Calculated properties

a mean-field microkinetic model on optB88-vdW//rev-vdW-DF2 (worse than guessing on published processes) run on thermal ALD of RuAl on Al-terminated RuAl(100) from Ru(C6H6)(chd), then AlH(CH3)2, doses: 10 Pa for 2 s then 100 Pa for 10 s, with 5 s purges, chd: 1,3-cyclohexadiene (remark: this model missed its lab check; growth from the precursor alone may be false; the model has no sink for the precursor's carbon, so any that stays limits growth; the cycles deposit an excess of the co-reactant's metal, off the film's composition, with solid C favoured; the co-reactant alone keeps depositing its own metal) finished: net number of Al atoms deposited per unit area per cycle at 400 °C = 200 atoms/nm², net number of Ru atoms deposited per unit area per cycle at 400 °C = 1.3 atoms/nm²
a mean-field microkinetic model on r2SCAN+rVV10//rev-vdW-DF2 (worse than guessing on published processes) run on thermal ALD of TiAl on Al-terminated γ-TiAl(110) from Ti(N(CH3)2)3Cp, then Al(CH3)2Cl, then H2, doses: 10 Pa for 2 s then 100 Pa for 10 s then 100 Pa for 10 s, with 5 s purges (remark: this model missed its lab check; the model has no sink for the precursor's carbon, so any that stays limits growth; the slab's lower magnetic state isn't used; the cycles deposit an excess of the co-reactant's metal, with solid C favoured; the co-reactant alone keeps depositing its own metal) finished: net number of Al atoms deposited per unit area per cycle at 300 °C = 4.4 atoms/nm², net number of Ti atoms deposited per unit area per cycle at 300 °C = 0.00 atoms/nm², net number of Al atoms deposited per unit area per cycle at 400 °C = 100 atoms/nm², net number of Ti atoms deposited per unit area per cycle at 400 °C = 0.00 atoms/nm²
a mean-field microkinetic model on optB88-vdW//rev-vdW-DF2 (worse than guessing on published processes) run on thermal atomic layer deposition of IrAl from IrH(PF₃)₄, followed by AlI₃ and then H₂, on the mixed Al/Ir-terminated IrAl(110) surface, doses: 10 Pa for 2 s then 100 Pa for 10 s then 100 Pa for 10 s, with 5 s purges (remark: this model missed its lab check; growth from the precursor alone may be false; no growth of IrAl, with solid AlF3 favoured; that may be false, as this functional puts deposition too far uphill; not yet steady) finished: net number of Al atoms deposited per unit area per cycle at 100 °C = 0.00 atoms/nm², net number of Ir atoms deposited per unit area per cycle at 100 °C = 0.00 atoms/nm²
a mean-field microkinetic model on optB88-vdW//rev-vdW-DF2 (worse than guessing on published processes) run on thermal CoAl ALD (substrate: Al/Co-terminated CoAl(110), first pulse: Co₂(CO)₈, second pulse: Al(CH₃CH(CH₂)CH₃)3), doses: 10 Pa for 2 s then 100 Pa for 10 s, with 5 s purges (remark: this model missed its lab check; growth from the precursor alone may be false; the model has no sink for the precursor's carbon, so any that stays limits growth; unlimited, CVD-like growth from an endless supply of gas, off the film's composition, with solid C favoured) finished: net number of Al atoms deposited per unit area per cycle at 100 °C = 0.00 atoms/nm², net number of Co atoms deposited per unit area per cycle at 100 °C = 16 atoms/nm², net number of Al atoms deposited per unit area per cycle at 300 °C = 0.017 atoms/nm², net number of Co atoms deposited per unit area per cycle at 300 °C = 26000 atoms/nm², net number of Al atoms deposited per unit area per cycle at 400 °C = 0.017 atoms/nm², net number of Co atoms deposited per unit area per cycle at 400 °C = 12000 atoms/nm²
a mean-field microkinetic model on rev-vdW-DF2 (worse than guessing on published processes) run on thermal ALD of Al3Sc on Al/Sc-terminated Al3Sc(111) from ScBr3, then Al(N(CH3)2)3, then H2, doses: 10 Pa for 2 s then 100 Pa for 10 s then 100 Pa for 10 s, with 5 s purges (remark: this model missed its lab check; saturation is unsure, as dense layers rebuild the surface; no growth of Al3Sc, with solid ScN favoured; that may be false, as this functional puts deposition too far uphill; growth may be false, as a reactant would probably just condense) finished: net number of Al atoms deposited per unit area per cycle at 100 °C = 0.00 atoms/nm², net number of Sc atoms deposited per unit area per cycle at 100 °C = 0.00 atoms/nm²
a mean-field microkinetic model on rev-vdW-DF2 (worse than guessing on published processes) run on thermal ALD of Al3Ta on Al-terminated Al3Ta(110) from Ta((CH3)3CN)(N(CH3)2)3, then AlH3(N(CH3)3), doses: 10 Pa for 2 s then 100 Pa for 10 s, with 5 s purges (remark: this model missed its lab check; growth from the precursor alone may be false; the model has no sink for the precursor's carbon, so any that stays limits growth; some by-products' volatility is assumed; saturation is unsure, as dense layers rebuild the surface; the cycles deposit an excess of the co-reactant's metal, off the film's composition, with solid AlN favoured; the co-reactant alone keeps depositing its own metal) finished: net number of Al atoms deposited per unit area per cycle at 300 °C = 66000 atoms/nm², net number of Ta atoms deposited per unit area per cycle at 300 °C = 0.32 atoms/nm²
a mean-field microkinetic model on rev-vdW-DF2 (worse than guessing on published processes) run on thermal ALD of NiAl on Al/Ni-terminated NiAl(110) from Ni(CH2CHCH2)Cp, then Al(N(CH3)2)3, then H2, doses: 10 Pa for 2 s then 100 Pa for 10 s then 100 Pa for 10 s, with 5 s purges (remark: this model missed its lab check; the model has no sink for the precursor's carbon, so any that stays limits growth; growth, off the film's composition, with solid AlN favoured; the co-reactant alone keeps depositing its own metal) finished: net number of Al atoms deposited per unit area per cycle at 200 °C = 5.7 atoms/nm², net number of Ni atoms deposited per unit area per cycle at 200 °C = 0.20 atoms/nm²
a mean-field microkinetic model on r2SCAN+rVV10//rev-vdW-DF2 (worse than guessing on published processes) run on thermal ALD of CuAl2 on Al-terminated θ-CuAl2(001) from [Cu(Me-amd)]2, then Al(C2H5)3, doses: 10 Pa for 2 s then 100 Pa for 10 s, with 5 s purges, Me-amd: N,N'-dimethylacetamidinate (remark: this model missed its lab check; growth from the precursor alone may be false; the precursor already loosens a ligand as it lands; the model has no sink for the precursor's carbon, so any that stays limits growth; saturation is unsure, as dense layers rebuild the surface; no growth of CuAl2, with solid C favoured; that may be false, as this functional puts deposition too far uphill; not yet steady) finished: net number of Al atoms deposited per unit area per cycle at 300 °C = 0.017 atoms/nm², net number of Cu atoms deposited per unit area per cycle at 300 °C = 0.051 atoms/nm²
a mean-field microkinetic model on r2SCAN+rVV10//rev-vdW-DF2 (worse than guessing on published processes) run on thermal ALD of Al3Ti on Al-terminated Al3Ti(110) from Ti(N(CH3)2)2Cl2, then AlH3(N(CH3)3), doses: 10 Pa for 2 s then 100 Pa for 10 s, with 5 s purges (remark: this model missed its lab check; growth from the precursor alone may be false; the model has no sink for the precursor's carbon, so any that stays limits growth; some by-products' volatility is assumed; saturation is unsure, as dense layers rebuild the surface; the cycles deposit an excess of the co-reactant's metal, with solid AlN favoured; the co-reactant alone keeps depositing its own metal) finished: net number of Al atoms deposited per unit area per cycle at 100 °C = 14000 atoms/nm², net number of Ti atoms deposited per unit area per cycle at 100 °C = 0.047 atoms/nm²
a mean-field microkinetic model on RPBE//rev-vdW-DF2 (worse than guessing on published processes) run on thermal ALD of RhAl on Al/Rh-terminated RhAl(110) from Rh(C2H4)2Cp, then Al(C2H5)3, doses: 10 Pa for 2 s then 100 Pa for 10 s, with 5 s purges (remark: this model missed its lab check; the model has no sink for the precursor's carbon, so any that stays limits growth; no growth of RhAl, with solid C favoured; that may be false, as this functional puts deposition too far uphill; not yet steady) finished: net number of Al atoms deposited per unit area per cycle at 400 °C = 0.00 atoms/nm², net number of Rh atoms deposited per unit area per cycle at 400 °C = 0.00 atoms/nm²